Simulation summary

formula	method	distance to the nearest Ir atom (at the step's foot) [Å]	Bader charge (at the step's foot) [e]	magnitude of its Hirshfeld spin moment (at the step's foot) [μB]
single Sb adatom at a square-microfacet (A-type) step on the Ir(111) surface	r²SCAN+rVV10	2.73	0.57	0.00